With HSE06+D3, we obtain for carbon (C) (Immm) a calculated lowest direct bandgap of 1.57 eV, a density of 1.94 g/cm³ and an energy relative to competing phases of 428 meV/atom. In experiments on it, the density is 2.25 g/cm³ (3D-polymerized body-centred orthorhombic, phase C, polycrystal, quenched from 13 GPa, 670 K, direct density measurement). In experiments on C (diamond), the smallest direct gap is 7.3 eV (E0' transition).
With HSE, we obtain for Ce3N11Si6 (P4bm) a calculated lowest direct bandgap of 3.56 eV and a calculated fundamental gap including spin–orbit effects of 3.46 eV.
Calculations on SiTeSe (Cc) with HSE yield a calculated lowest direct bandgap of 2.63 eV and a calculated fundamental gap including spin–orbit effects of 2.23 eV.
With HSE, we obtain for Cs2F3O3Tc (P3m1) a calculated lowest direct bandgap of 4.73 eV.
Calculations on potassium thorium phosphate (KTh2(PO4)3) (P213) with r²SCAN yield a calculated lowest direct bandgap of 5.66 eV.
With HSE, we obtain for GaInMgTe4 (I-4) a calculated lowest direct bandgap of 2.16 eV and a calculated fundamental gap including spin–orbit effects of 1.85 eV.
Calculations on MgN2W (P-6m2) with HSE yield a calculated lowest direct bandgap of 2.12 eV and a calculated fundamental gap including spin–orbit effects of 1.17 eV.
Calculations on LiSrAs (Pnma) with r²SCANh yield a calculated lowest direct bandgap of 1.94 eV, a calculated fundamental gap including spin–orbit effects of 1.87 eV, a density of 4.05 g/cm³ and an energy relative to competing phases of -64 meV/atom.